First-principles data

## platinum-doped penta-PdSe₂ monolayer, platinum on the palladium site, free-standing
HSE results
remark: such sites, shapes and spins missed their lab check
total spin moment, charge state 0: 0.0 μ_B
dNN(Pt–Se), q = 0: 2.42 Å
Bader charge on Pt (q = 0): 0.02 e